DFT results

r2SCAN+U run on monoclinic Ca2CoO4 (P2_1/c, #14) finished: average volume per atom = 13.1 Å³ per atom